DFT results

compound	space group	functional	result
pyrochlore Y2Hf2O7	Fd-3m	DFT-r2SCAN	ion-clamped dielectric constant 4.20; lowest optical phonon frequency at Γ 48 cm⁻¹; highest zone-centre vibrational frequency including the LO shift 800 cm⁻¹
orthorhombic Si2N3H	Cmc21	DFT-r2SCAN	ion-clamped dielectric constant 3.62